Simulation summary

AlBP<sub>2</sub> [Pmn2<sub>1</sub>, No. 31], +2.4% strain applied along the [001] axis by GW (G₀W₀@r2SCAN) => calculated smallest direct gap 1.650 eV
BaTa<sub>2</sub>As<sub>2</sub>O<sub>11</sub> [R-3m, No. 166], under biaxial strain of -1.2% in the (11-20) plane by GW (G₀W₀@HSE06) => calculated smallest direct gap 5.269 eV
Ba<sub>3</sub>OSe<sub>2</sub> [P-3m1, No. 164], using the Ba<sub>3</sub>OS<sub>2</sub> cell parameters by DD-RSH-CAM => calculated smallest direct gap 3.322 eV
Y<sub>2</sub>O<sub>2</sub>BrI [P4mm, No. 99] by HSE06+D3 => calculated smallest direct gap 4.835 eV